crystal  space group  system  theory  remark  ΔE<sub>sub</sub> [eV]
fcc Fe  Fm-3m  Cd substituting for Fe, 1 in 27  SevenNet-l3i5 (machine-learned potential)  -  1.45
M'-YTaO<sub>4</sub>  P2/c, #13  Ag<sub>Ta</sub>, on 1 of 4 sublattice sites  TM  doubtful: it includes the strain energy of another functional's geometry  12.64
A15 Ta<sub>3</sub>Au  -  Cu<sub>Au</sub>, on 1 of 8 sublattice sites  DFT-r2SCAN  -  0.47
orthorhombic AgAlSnSe<sub>4</sub>  Imma, #74  Br<sub>Se</sub> (next to 1 Ag, 2 Al and 1 Sn), on 1 of 16 sublattice sites  SevenNet-l3i5 (machine-learned potential)  -  -0.56